DFT results

According to r2SCAN meta-GGA, AgNiVO4 (P4122) has a formation energy of -1.64 eV/atom.
According to r2SCAN meta-GGA, an alpha-Zr(10-11) slab (P63/mmc) has a surface energy of 1.73 J/m2. Experimentally, Zr (α (hcp), P63/mmc) has a mean surface energy of 1.9 J/m².
At the r2SCAN meta-GGA level, an YRhO3(1 0 2) slab (Pnma) shows a surface energy of 1.97 J/m2.
At the r2SCANh level, Y4Ta12O35S (P1) shows a computed band gap of 3.25 eV.
According to r2SCAN+rVV10, an As15Te2S16Br15(1 0 1) slab (P1) (remark: may be polar) has a surface energy of 0.18 J/m2.
According to r2SCAN meta-GGA, the (101) surface of Li3LaN2 (I-42d) (remark: perhaps lowered by a distortion) has a surface energy of 0.37 J/m2.
At the r2SCAN meta-GGA level, B6AsP5 (C2) shows a volume of 12.0 Å³/atom.
At the r2SCAN+rVV10 level, thortveitite-type In2Ge2O7 (C2/m) shows a formation energy of -1.89 eV/atom.
At the r2SCAN meta-GGA level, a Ta5N6(0001) slab (P63/mcm) (slab: large) shows an adsorption energy of H by r2SCAN of -1.61 eV, an adsorption energy of N by r2SCAN of 0.02 eV and an adsorption energy of H less that of N by r2SCAN of -1.63 eV.
According to r2SCAN meta-GGA, an Ag2Cd2P3S9(0 0 1) slab (C2) has an ionization energy of 6.35 eV.
According to r2SCAN meta-GGA, Zn4Ta2O9 (Pbcn) has a density of 7.72 g/cm³, an energy above competing phases of 34 meV/atom and a cohesive energy of 5.46 eV/atom.
At the r2SCAN meta-GGA level, Hf9C2N8 (P-1) shows a density of 12.42 g/cm³, an energy above competing phases of 2 meV/atom, a cohesive energy of 7.59 eV/atom and a states at Fermi level of 0.18 per eV per atom.
At the HSE06 hybrid DFT level, Ca3CdZnAs2S2 (P2/m) shows a computed band gap of 1.67 eV.
At the PBEsol, at the ground state's structure level, NaLaSiO4 (Pnma) shows an estimated depth of Ce³⁺'s 5d level below the conduction band of 0.09 eV.
According to G0W0@r2SCAN (with r2SCAN's spin-orbit coupling added), Ag2HgSiSe3S (Cm) has a computed least direct gap by G0W0 with spin-orbit coupling of 1.33 eV and a computed excess of the least direct gap over the band gap by G0W0 with spin-orbit coupling of 0.05 eV.
According to r2SCAN meta-GGA, a ScTiO3(0 1 2) slab (Pnma) has a work function of 3.19 eV.
According to vdW-DF-cx, Na2BaBi3TcO13 (P-3) has a volume of 15.7 Å³/atom.
According to r2SCAN meta-GGA, CsTa3TeSe2S3 (Amm2) has a density of 6.15 g/cm³, an energy above competing phases of 19 meV/atom, a cohesive energy of 5.22 eV/atom and a states at Fermi level of 0.51 per eV per atom.
According to r2SCAN meta-GGA, Cu11Au7Si2 (P4/mmm) has a net magnetic moment of 0.00 μB/atom.
According to DD-r2SCANH with spin-orbit coupling, Mg3Nb6O11 (P-3m1) has a computed band gap of 1.43 eV.
According to r2SCAN meta-GGA, Ir (Fm-3m) has a mean surface energy of the equilibrium shape of 2.48 J/m², a flatness of the equilibrium shape of 1, an elongation of the equilibrium shape of 1, a sphericity of the equilibrium shape of 0.91 and a formation energy of a 5 nm particle of 0.372 eV per atom.
At the r2SCAN meta-GGA level, a Lu2Ir3Al9(3 1 0) slab (Cmcm) shows a work function of 3.67 eV.
At the r2SCAN meta-GGA level, CaNi4B (P6/mmm) (species: H2 O2) shows an energy given off on taking up H2 of 1.38 eV per molecule, a mass that the first step takes up as H2 of 0.59 %, an energy given off on taking up O2 of 11.60 eV per molecule and a mass that the first step takes up as O2 of 4.7 %.
At the r2SCAN+rVV10 level, In2GaAl9Sb12 (Pm) shows a computed least direct gap of 1.03 eV.